formula  system  functional  remark  QCC C_Q for In-115 [MHz]
low-density non-crystalline InGaZnO4 (mass density 5.53 g/cm³)  In atom (bonded to 5 O; 3.73 Å from the defect) at interstitial H (charge -1; as H on metal; nearest metals Zn at 1.6 Å, Zn at 1.7 Å, Zn at 2.5 Å, Zn at 2.9 Å and Zn at 3.1 Å)  HSE06 on r2SCAN geometries  such values missed their lab check, which had only other elements; a learned potential made the glass; usually not the lowest form at this charge; includes a lasting rearrangement of the glass  302